Bi substituting for Si in SiS2 [P21/c] (1 in 12) was studied in HSE06+D3(BJ) (remark: doubtful: it includes the strain energy of another functional's geometry), where its substitution energy E_sub equals 3.11 eV.
Substitutional La on the W site in WAl12 [Im-3, cubic] (1/4 substitution) was studied in HSE, where its substitution energy E_sub equals 3.86 eV.